Q: What does r2SCAN give for the (100) tetragonal TiPd7 surface in I4/mmm, #139 (9.7-Å-thick slab)?
A: The surface energy is 1.86 J/m².

Q: What does r²SCAN+D3(BJ) give for hexagonal HfPo in P63/mmc, #194?
A: The density of states within about 0.4 eV of the Fermi level is 0.407 states/eV per atom.

Q: What does PBEsol give for the (110) cubic HfRhCuZn surface in F-43m, #216 (4.4-Å-thick slab)?
A: The surface energy is 1.73 J/m².

Q: What does r²SCAN+D3(BJ) give for a substitutional N impurity at the O site (N_O) (site 2 of 2) in monoclinic Mg5VO6 in C2/m, #12 (1 out of 18)?
A: The net spin moment of the cell is 8 μB and the largest spin moment on one atom is 2.351 μB.

Q: What does r²SCAN+D3(BJ)-ATM give for monoclinic Hf2Zr2Ta3NbSn4 in C2, #5 (remark: doubtful: the cell and its end members may not have kept one structure)?
A: The energy of mixing from HfZrNb2Sn2 and HfZrTa2Sn2 in the I4mm structure is 0.272 meV/atom.

Task: estimate the HSE06 result for a neutral Mg-on-Pd antisite defect (Mg_Pd) (site 1 of 3) in rhombohedral Mg2Pd3Sn2 in R3m, #160 (28-atom host supercell).
Answer: density of states within about 0.4 eV of the Fermi level 0.326 states/eV per atom

Q: What does PBE0@PBE give for the (110) zinc-blende CdSe surface (8.6-Å-thick slab)?
A: The electron affinity is 3.82 eV.
In experiments on CdSe (P63mc), the electron affinity is 4.95 eV (approximate value).

Task: estimate the PBEsol result for hexagonal Ba3V2O3S4 in P63, #173.
Answer: density of states within about 0.4 eV of the Fermi level 0.270 states/eV per atom, spin polarisation near the Fermi level 69.01 % and largest spin moment on one atom 1.478 μB

Task: estimate the LDA result for a substitutional Au impurity at the Ag site (Au_Ag) in tetragonal AgGa2Se4 in P-42m, #111 (1 out of 4).
Answer: density of states within about 0.4 eV of the Fermi level 0.426 states/eV per atom

Q: What does PET-OMat-S (machine-learned potential) give for CoPd2 in Immm?
A: The volume is 14.0 Å³ per atom.

Q: What does PBEsol give for a neutral Ta-on-Ga antisite defect (Ta_Ga) in orthorhombic GaTaO4 in Pnc2, #30 (24-atom simulation cell, with respect to the elemental phases)?
A: The formation energy is -0.42 eV.

Q: What does r2SCAN give for a neutral Mg-on-Al antisite in Mg2IrAl3 in R-3m (24-atom cell)?
A: The mean outward shift of the defect site's first shell of neighbours is 0.034 Å and the largest shift of a host atom is 0.091 Å.

Q: What does HSE06 give for a substitutional Zr impurity at the Sc site (Zr_Sc) in tetragonal Sc2NiAl8 in P4/mmm, #123 (1 out of 8)?
A: The density of states within about 0.4 eV of the Fermi level is 0.264 states/eV per atom.

Q: What does rVV10 give for a substitutional Cu impurity at the Be site (Cu_Be) in monoclinic Be2Cl3I in Cm, #8 (1 out of 12)?
A: The substitution energy is 2.74 eV.

Q: What does r2SCAN give for a neutral O vacancy (V_O) (site 3 of 3) in monoclinic MgY2ZrO6 in P21/c, #14 (40-atom simulation cell, with respect to the elemental phases)?
A: The formation energy is 7.14 eV.

Q: What does PBEsol give for a substitutional Bi impurity at the Se site (Bi_Se) (next to 1 Ge and 1 Si) in tetragonal SnGe2SiSe8 in P-4, #81 (1 out of 16)?
A: The computed widest gap near the Fermi level is 0.570 eV and the computed gap between filled and empty levels is 0.000 eV.

Q: What does vdW-DF-cx give for Ti2W5C3N4 in P3m1?
A: The density of states within about 0.4 eV of the Fermi level is 0.371 states/eV per atom.

Q: What does TM give for a substitutional Cd impurity at the Al site (Cd_Al) in gamma TiAl (1 out of 16)?
A: The density of states within about 0.4 eV of the Fermi level is 0.900 states/eV per atom.

Task: estimate the MACE-MPA-0 (machine-learned potential) result for the (100) surface of Al3PAs2 in I-4m2 (7.9 Å film).
Answer: surface energy 0.68 J/m²

Q: What does HSE12 give for the (100) tetragonal SrInP surface in P4/nmm, #129 (10.7-Å-thick slab) (remark: doubtful: it includes the strain energy of another functional's geometry)?
A: The surface energy is 0.76 J/m².

Task: estimate the PBEsol result for Sb substituting for Te (next to 3 In, 2 Pb and 1 Th) in ThIn2PbTe4 in P2/m (1 in 16).
Answer: substitution energy 1.00 eV

Q: What does PBEsol give for the (11-20) surface of Co4Pd in R-3m (8.9 Å film)?
A: The net magnetic moment is 1.44 μB per atom.

Q: What does SOGGA give for monoclinic NaMn3O6 in C2/m, #12 (remark: doubtful: it includes the strain energy of another functional's geometry)?
A: The formation energy is -1.78 eV per atom.

Task: estimate the r²SCAN+rVV10 result for the (010) monoclinic AuNi3Sn3 surface in Cm, #8 (6.0-Å-thick slab).
Answer: work function 4.64 eV

Task: estimate the BEEF-vdW result for the neutral Sn self-interstitial (Sn_i) in orthorhombic In3Sn5 in Pmmm, #47 (32-atom host supercell).
Answer: density of states within about 0.4 eV of the Fermi level 0.508 states/eV per atom

Q: What does HISS give for a slab model of the (110) surface of Pt4Pd5Zn4 (~14 Å thick, indexed on the ordered crystal's axes)?
A: The density of states within about 0.2 eV of the Fermi level is 0.360 states/eV per atom.

Task: estimate the PBEsol result for monoclinic Nb3VMo2Al2 in C2, #5.
Answer: computed band gap 0.00 eV

Q: What does r2SCAN give for the (110) surface of Ti2MnFe in P4/mmm (4.1 Å film) (remark: doubtful)?
A: The surface energy is 2.06 J/m².

Q: What does r²SCAN+D3(BJ) give for H substituting for O (site 1 of 6) in TaNbO5 in C2 (1 in 20) (remark: doubtful: the result may have an error that comes from the set-up or the analysis)?
A: The largest spin moment on one atom is 0.355 μB.

Q: What does r2SCAN give for the (100) tetragonal SrCuGa2Al surface in I-4m2, #119 (4.2-Å-thick slab)?
A: The mean distance to the nearest neighbour is 2.583 Å, the distance between the film's outermost nuclei is 2.468 Å and the shortest distance between two atoms is 2.400 Å.

Task: estimate the r2SCAN result for the (001) surface of Ta2Mo9 in P-1 (13.6 Å film).
Answer: work function 3.75 eV

Task: estimate the PBEsol+D3(BJ) result for a neutral Te vacancy (V_Te) (site 3 of 6) in trigonal Mg2HgZn3Te6 in P3m1, #156 (36-atom simulation cell, with respect to the elemental phases) (remark: doubtful: it includes the strain energy of another functional's geometry).
Answer: formation energy 1.75 eV